Calculations on RbPd4Ge3 (P4/mmm) with a learned potential, which relaxed it where DFT didn't yield a volume of the structure optimised with an ML potential alone of 19.97 Å^3/atom, a formation energy (MLIP relaxation, no DFT) of -0.338 eV per atom and an E_hull (ML potential only, no DFT relaxation) of 178 meV atom⁻¹.
Calculations on Y2Ru2Sn (P4/mbm, #127) with a learned potential, which relaxed it where DFT didn't yield a volume of the structure optimised with an ML potential alone of 20.86 Å^3/atom, a formation energy (MLIP relaxation, no DFT) of -0.457 eV per atom and an E_hull (ML potential only, no DFT relaxation) of 93 meV atom⁻¹.
Calculations on LaBeSi (P6_3/mmc, #194) with a learned potential, which relaxed it where DFT didn't yield a volume of the structure optimised with an ML potential alone of 20.00 Å^3/atom, a formation energy (MLIP relaxation, no DFT) of -0.624 eV per atom and an E_hull (ML potential only, no DFT relaxation) of -43 meV atom⁻¹.
With a learned potential, which relaxed it where DFT didn't, we obtain for LiCaAl2Si2 (P6_3/mmc, #194) a volume of the structure optimised with an ML potential alone of 19.95 Å^3/atom, a formation energy (MLIP relaxation, no DFT) of -0.272 eV per atom and an E_hull (ML potential only, no DFT relaxation) of 64 meV atom⁻¹.
Calculations on Y4RuTe3 (I4/mmm) with a learned potential, which relaxed it where DFT didn't yield a volume of the structure optimised with an ML potential alone of 27.90 Å^3/atom, a formation energy (MLIP relaxation, no DFT) of -1.129 eV per atom and an E_hull (ML potential only, no DFT relaxation) of 134 meV atom⁻¹.
With a learned potential, which relaxed it where DFT didn't, we obtain for NaInTi2O2 (P-6m2, #187) a volume of the structure optimised with an ML potential alone of 13.39 Å^3/atom, a formation energy (MLIP relaxation, no DFT) of -1.815 eV per atom and an E_hull (ML potential only, no DFT relaxation) of 83 meV atom⁻¹.
Calculations on Lu2RuCCl2 (Immm, #71) with a learned potential, which relaxed it where DFT didn't yield a volume of the structure optimised with an ML potential alone of 18.68 Å^3/atom, a formation energy (MLIP relaxation, no DFT) of -1.225 eV per atom and an E_hull (ML potential only, no DFT relaxation) of 331 meV atom⁻¹.
With a learned potential, which relaxed it where DFT didn't, we obtain for CaMg4Tl2Ge (P4/mmm) a volume of the structure optimised with an ML potential alone of 24.32 Å^3/atom, a formation energy (MLIP relaxation, no DFT) of -0.263 eV per atom and an E_hull (ML potential only, no DFT relaxation) of 42 meV atom⁻¹.
With a learned potential, which relaxed it where DFT didn't, we obtain for NaLu2H6 (P-62m, #189) a volume of the structure optimised with an ML potential alone of 10.21 Å^3/atom, a formation energy (MLIP relaxation, no DFT) of -0.396 eV per atom and an E_hull (ML potential only, no DFT relaxation) of 211 meV atom⁻¹.
With the learned potential PET-MAD, at its own relaxed structure and not DFT's, we obtain for PdAsPo (P2_13, #198) a volume of the structure optimised with an ML potential alone of 22.42 Å^3/atom and a formation energy (MLIP relaxation, no DFT) of -0.229 eV per atom.
With a learned potential, which relaxed it where DFT didn't, we obtain for Ta3N4F3 (P6_3/m, #176) a volume of the structure optimised with an ML potential alone of 17.84 Å^3/atom, a formation energy (MLIP relaxation, no DFT) of -1.614 eV per atom and an E_hull (ML potential only, no DFT relaxation) of 269 meV atom⁻¹.
With a learned potential, which relaxed it where DFT didn't, we obtain for TiBeB (P63/mmc) a volume of the structure optimised with an ML potential alone of 9.63 Å^3/atom, a formation energy (MLIP relaxation, no DFT) of -0.544 eV per atom and an E_hull (ML potential only, no DFT relaxation) of 71 meV atom⁻¹.
Calculations on HfMoTe (P4/nmm) with a learned potential, which relaxed it where DFT didn't yield a volume of the structure optimised with an ML potential alone of 21.61 Å^3/atom, a formation energy (MLIP relaxation, no DFT) of -0.430 eV per atom and an E_hull (ML potential only, no DFT relaxation) of 153 meV atom⁻¹.
With a learned potential, which relaxed it where DFT didn't, we obtain for NaBaPd (P2_13, #198) a volume of the structure optimised with an ML potential alone of 32.59 Å^3/atom, a formation energy (MLIP relaxation, no DFT) of -0.207 eV per atom and an E_hull (ML potential only, no DFT relaxation) of 178 meV atom⁻¹.
With a learned potential, which relaxed it where DFT didn't, we obtain for Pd2Ga (Fm-3m, #225) a volume of the structure optimised with an ML potential alone of 15.99 Å^3/atom, a formation energy (MLIP relaxation, no DFT) of -0.556 eV per atom and an E_hull (ML potential only, no DFT relaxation) of 167 meV atom⁻¹.
Calculations on Lu4GeC2Sb (P-6m2, #187) with a learned potential, which relaxed it where DFT didn't yield a volume of the structure optimised with an ML potential alone of 19.43 Å^3/atom, a formation energy (MLIP relaxation, no DFT) of -0.786 eV per atom and an E_hull (ML potential only, no DFT relaxation) of 35 meV atom⁻¹.
Calculations on ZrV2P (Cmcm, #63) with a learned potential, which relaxed it where DFT didn't yield a volume of the structure optimised with an ML potential alone of 15.13 Å^3/atom, a formation energy (MLIP relaxation, no DFT) of -0.855 eV per atom and an E_hull (ML potential only, no DFT relaxation) of 50 meV atom⁻¹.
Calculations on Ca3Lu5As4 (R-3m) with a learned potential, which relaxed it where DFT didn't yield a volume of the structure optimised with an ML potential alone of 28.85 Å^3/atom, a formation energy (MLIP relaxation, no DFT) of -1.056 eV per atom and an E_hull (ML potential only, no DFT relaxation) of 68 meV atom⁻¹.
Calculations on NbIn3SiP (P4/nmm, #129) with a learned potential, which relaxed it where DFT didn't yield a volume of the structure optimised with an ML potential alone of 20.23 Å^3/atom, a formation energy (MLIP relaxation, no DFT) of -0.309 eV per atom and an E_hull (ML potential only, no DFT relaxation) of 67 meV atom⁻¹.
With a learned potential, which relaxed it where DFT didn't, we obtain for Nb3Co3Ge2B (P-62m) a volume of the structure optimised with an ML potential alone of 13.04 Å^3/atom, a formation energy (MLIP relaxation, no DFT) of -0.402 eV per atom and an E_hull (ML potential only, no DFT relaxation) of 125 meV atom⁻¹.
Calculations on ScPtGa5 (P4/mmm, #123) with the learned potential PET-MAD, at its own relaxed structure and not DFT's yield a volume of the structure optimised with an ML potential alone of 17.33 Å^3/atom, a formation energy (MLIP relaxation, no DFT) of -0.573 eV per atom and an E_hull (ML potential only, no DFT relaxation) of -5 meV atom⁻¹.
With a learned potential, which relaxed it where DFT didn't, we obtain for LaRhO2 (P4/mmm) a volume of the structure optimised with an ML potential alone of 13.65 Å^3/atom, a formation energy (MLIP relaxation, no DFT) of -2.239 eV per atom and an E_hull (ML potential only, no DFT relaxation) of 334 meV atom⁻¹.
With a learned potential, which relaxed it where DFT didn't, we obtain for Tc6CoGe (Pmm2) a volume of the structure optimised with an ML potential alone of 13.73 Å^3/atom, a formation energy (MLIP relaxation, no DFT) of 0.028 eV per atom and an E_hull (ML potential only, no DFT relaxation) of 97 meV atom⁻¹.
With a learned potential, which relaxed it where DFT didn't, we obtain for SrPt2B2C (I4/mmm) a volume of the structure optimised with an ML potential alone of 13.25 Å^3/atom, a formation energy (MLIP relaxation, no DFT) of -0.481 eV per atom and an E_hull (ML potential only, no DFT relaxation) of 46 meV atom⁻¹.